Calculated properties

Within DFT-PBEsol, ordered Sr0.5Ca0.5La2InN (#139) (uniaxial strain ε = +1.2% along [110]) (remark: doubtful: the average over energy may be far from the value at the Fermi level itself, and can even change the other way) is found to have a DOS within ~0.2 eV of E_F of 0.548 states/eV per atom. ordered Mg0.8Cd0.2Se (#160) was studied in PET-MAD-S 1.6 (machine-learned potential), where its Hill shear modulus equals 17.32 GPa, its E_VRH equals 46.34 GPa, its elastic stiffness c11 equals 75.88 GPa, its elastic stiffness c12 equals 36.15 GPa, its elastic stiffness c13 equals 31.18 GPa and its elastic stiffness c33 equals 80.69 GPa. Within DFT-r2SCAN, ZnGeO3 (Amm2) (+2.4% uniaxial strain along [010]) is found to have a V/N of 14.3 Å^3/atom. Within PET-OMat-S (machine-learned potential), La2ZnPdO6 (#148) is found to have a minimum optical phonon frequency ω_min at the Γ point (imaginary modes negative) of 52.73 cm-1. ordered LiIn0.5Ga0.5Se2 (#82) (uniaxial strain ε = +1% along [001]) was studied in rev-vdW-DF2, where its theoretical bandgap equals 1.73 eV. Within DFT-r2SCAN, Ta3NbCo4Si4 (P-43m) is found to have a maximum phonon frequency at Γ (simulation cell) of 381.0 cm-1 and an energy of mixing ΔE_mix (reference states: NbCoSi and TaCoSi, both in space group F-43m) of -0.154 meV/atom. γ-P3N5 (#44) (-3% strain along [100], no Poisson relaxation) was studied in DFT-r2SCAN, where its average nearest-neighbor distance equals 1.657 Å, its shortest bond length from N to its first coordination sphere equals 1.555 Å and its longest N–neighbour distance in the first coordination sphere equals 1.715 Å. Within PET-MAD-S 1.6 (machine-learned potential), YScN2 (#160) is found to have a V/N of 13.0 Å^3/atom. Within DFT-r2SCAN, WIn2AsO8 (Cmmm) is found to have a DOS within ~0.4 eV of E_F of 0.117 states/eV per atom. Within PET-OMat-S+D3(BJ) (machine-learned potential), HfSnS4 (#8) is found to have a V/N of 22.2 Å^3/atom. Within GLLB-SC, B3 BeS (uniaxial strain ε = +2% along [001]) is found to have a theoretical lowest direct band-gap energy E_dir of 7.430 eV. Within DFT-PBEsol, ordered Mg0.25Cd0.25Hg0.5S (#8) is found to have a V/N of 24.4 Å^3/atom.